[r²SCAN] Ca5Cu2N6 (I4/mmm, tetragonal): net spin moment = 0.28 μB/atom
[HSEsol] Ba2SiTeS3 (P21/m): ΔH_f = -1.69 eV/atom
[r²SCAN] ZrZn2Al (P4/mmm, tetragonal): density = 6.26 g/cm^3, ΔE vs. competing phases = -1 meV per atom, cohesive energy (E_coh) = 3.49 eV/atom, density of states at the Fermi level = 0.30 per eV per atom
[r2SCAN+rVV10] TlBiSe2 (R-3m): volume = 29.9 Å³ per atom
[r2SCAN+U] PbMn2O6 (P-31m, trigonal): density = 7.10 g/cm^3, ΔE vs. competing phases = -30 meV per atom
[r2SCAN+U] LiCrV2O4 (C2/c) (remark: the magnetic order is undecided): largest local moment = 2.41 μB, μ_0M = 0.00 T, E(lowest non-FM order) − E(FM) = -229 meV per magnetic atom
[r²SCAN] ZnMn2Se3 (Imm2): density = 4.71 g/cm^3, ΔE vs. competing phases = 9 meV per atom, cohesive energy (E_coh) = 3.49 eV/atom
[r²SCAN] Cu4AsO8 (R3m, rhombohedral): density = 5.47 g/cm^3, ΔE vs. competing phases = 96 meV per atom, cohesive energy (E_coh) = 3.91 eV/atom